DFT results

* substitutional Pd atom in the top layer of Cu(111): r²SCAN+rVV10 on rescaled rev-vdW-DF2 geometries (remark: the same calculation in rev-vdW-DF2 missed its lab check on pure metals) energy to replace one copper atom with palladium using the elemental solids as reservoirs -0.55 eV, ΔE_seg (this site minus the equivalent site at 4.1 Å depth) -0.13 eV
* W in place of one Si atom 4.6 Å below the Si/Ti-terminated C54-TiSi2(131) surface, axes a < b < c: rev-vdW-DF2 (remark: this method missed its lab check on pure metals) energy to replace one silicon atom with tungsten using the elemental solids as reservoirs 1.99 eV
* W in place of one Ti atom 0.8 Å below the Si/Ti-terminated TiSi(210) surface, axes b < c < a: BEEF-vdW on rescaled rev-vdW-DF2 geometries (remark: the same calculation in rev-vdW-DF2 missed its lab check on pure metals) energy to replace one titanium atom with tungsten using the elemental solids as reservoirs 1.11 eV, ΔE_seg (this site minus the equivalent site at 5.1 Å depth) -0.19 eV
* Zr in place of one Ti atom 2.2 Å below the TiN(100) surface: RPBE on rescaled rev-vdW-DF2 geometries (remark: the same calculation in rev-vdW-DF2 missed its lab check on pure metals) energy to replace one titanium atom with zirconium using the elemental solids as reservoirs 0.63 eV, ΔE_seg (this site minus the equivalent site at 4.2 Å depth) 0.19 eV
* Ga-for-Ta substitution in amorphous Ru37Ta37N26, averaged over sites: PBEsol on r²SCAN geometries (remark: not checked against measurements; a learned potential made the glass; only 2 sites gave a value) substitutional energy with respect to bulk gallium and bulk tantalum 1.61 eV
* Rh_Co in CoSi2(110) (Co/Si-terminated, site depth 3.8 Å): rev-vdW-DF2 (remark: this method missed its lab check on pure metals) E_sub (Rh from Rh(s), Co to FM Co(s)) 0.05 eV
* Li-for-Ta substitution in amorphous Ta50N32O18, averaged over sites: PBEsol on r²SCAN geometries (remark: not checked against measurements; a learned potential made the glass) substitutional energy with respect to bulk lithium and bulk tantalum -0.14 eV
* Zr substituting for one Ti atom at a depth of 1.3 Å in Al-terminated Al3Ti(110): RPBE on rescaled rev-vdW-DF2 geometries (remark: the same calculation in rev-vdW-DF2 missed its lab check on pure metals) energy to replace one titanium atom with zirconium using the elemental solids as reservoirs -0.16 eV, ΔE_seg (this site minus the equivalent site at 4.0 Å depth) -0.04 eV